First-principles data

InAl2GaS6 (R3), +3.6% biaxial strain in the (11-20) plane, other dimensions held
functional: LDA
computed E_gap: 1.06 eV

GeSi2O6 (C222), +0.8% uniaxial strain along [001]
functional: vdW-DF-cx
computed E_gap: 4.29 eV

ordered Sr0.5Ca0.5ZrO3 (Imm2)
functional: GW (G₀W₀@PBE)
computed E_gap: 5.33 eV

NbZrO4 (P-4m2), -2.4% biaxial strain in the (001) plane
functional: PBEsol
computed E_gap: 0.00 eV

MoSe2, sheet
functional: PBE
computed E_gap: 1.46 eV

Cs4PF (Pmn21), +4.5% biaxial strain in the (001) plane
functional: LDA
computed E_gap: 0.00 eV

wurtzite GaAs (P63mc)
functional: HSE06
computed E_gap: 1.27 eV
experiment: GaAs (F-43m): band gap 1.4 eV (300 K)

ordered Mg0.5Cd0.25Zn0.25O (Pm), +1% biaxial strain in the (001) plane
functional: PBE0@PBE
computed E_gap: 3.50 eV